Simulation summary

Al<sub>2</sub>GaC in P6<sub>3</sub>/mmc; LDA (remark: doubtful: it includes the strain energy of another functional's geometry); E<sub>f</sub>: -0.05 eV/atom
AlMoNb<sub>2</sub> in Ama2; BEEF-vdW; E<sub>f</sub>: -0.21 eV/atom
Rh<sub>3</sub>Si in I4/mcm; HSE06 (remark: doubtful: it includes the strain energy of another functional's geometry); E<sub>f</sub>: -0.66 eV/atom
In<sub>3</sub>Ag<sub>2</sub> in P4/mbm; HSE06 (remark: doubtful: it includes the strain energy of another functional's geometry); E<sub>f</sub>: 0.03 eV/atom
Ag<sub>2</sub>Y<sub>3</sub>Si<sub>4</sub> in C2/m; PBEsol; E<sub>f</sub>: -0.69 eV/atom
Ba2CaAg2S4 in C2/m; PBEsol; E<sub>f</sub>: -1.47 eV/atom
PtY<sub>2</sub> in Pnma; r2SCAN; E<sub>f</sub>: -1.02 eV/atom
Al<sub>2</sub>Os in I4/mmm; SevenNet-0 (machine-learned potential); E<sub>f</sub>: -0.58 eV/atom
PtSrGe in P2<sub>1</sub>3; HSE06 (remark: doubtful: it includes the strain energy of another functional's geometry); E<sub>f</sub>: -0.98 eV/atom
CuGa4 in P3121; optPBE-vdW (remark: doubtful: it includes the strain energy of another functional's geometry); E<sub>f</sub>: 0.01 eV/atom
AuNi<sub>8</sub> in I4/mmm; PBEsol; E<sub>f</sub>: 0.05 eV/atom
BiYO<sub>2</sub>I<sub>2</sub> in P4mm; r²SCAN+D3(BJ); E<sub>f</sub>: -2.18 eV/atom
Al<sub>2</sub>NiNb in I-4m2; SCAN; E<sub>f</sub>: -0.31 eV/atom
SnGe2Se2Te in Cmc21; r2SCAN; E<sub>f</sub>: -0.17 eV/atom
SnPtSe in Pca2<sub>1</sub>; LDA (remark: doubtful: it includes the strain energy of another functional's geometry); E<sub>f</sub>: -0.56 eV/atom
tetragonal Fe<sub>2</sub>B; optB86b-vdW (remark: doubtful: it includes the strain energy of another functional's geometry); E<sub>f</sub>: -0.33 eV/atom [measured: formation enthalpy -17 kcal/mol (298 K)]
AuAgAs<sub>2</sub>O<sub>4</sub> in Pm; optB88-vdW (remark: doubtful: it includes the strain energy of another functional's geometry); E<sub>f</sub>: -0.57 eV/atom
Y<sub>2</sub>GeCl<sub>2</sub> in P-3m1; MACE-MPA-0 (machine-learned potential) (remark: doubtful: it includes the strain energy of another functional's geometry); E<sub>f</sub>: -1.74 eV/atom
Ni<sub>2</sub>Fe<sub>3</sub>Mn in C2/m; PBEsol (remark: doubtful); E<sub>f</sub>: 0.00 eV/atom
Bi<sub>5</sub>AsSb<sub>2</sub>Se<sub>4</sub>Te<sub>8</sub> in Pm; rev-vdW-DF2; E<sub>f</sub>: -0.20 eV/atom
GaCuY<sub>2</sub> in Fm-3m; r2SCAN; E<sub>f</sub>: -0.48 eV/atom
cubic GaV<sub>4</sub>S<sub>8</sub>; WC (remark: doubtful: it includes the strain energy of another functional's geometry); E<sub>f</sub>: -1.00 eV/atom
Mo2N3 in Cm; vdW-DF2 (remark: doubtful: it includes the strain energy of another functional's geometry); E<sub>f</sub>: -0.34 eV/atom
GaMgAs in C2; LDA (remark: doubtful: it includes the strain energy of another functional's geometry); E<sub>f</sub>: -0.30 eV/atom